Computed values

Task: estimate the PBEsol result for Ga₃AlPAs₃ (P3m1).
Answer: wavenumber of the lowest-lying optical phonon at the Brillouin zone centre (negative if imaginary) 48.94 1/cm

Q: What does r2SCAN give for InAlMo₂O₈ (P3̄m1) (+1% biaxial strain parallel to (0001))?
A: The wavenumber of the lowest-lying optical phonon at the Brillouin zone centre (negative if imaginary) is 32.44 1/cm, the mean clamped-ion dielectric constant is 3.483, the zero-frequency electronic refractive index (directional average) is 1.866 and the refractive index difference ne − no is -0.098.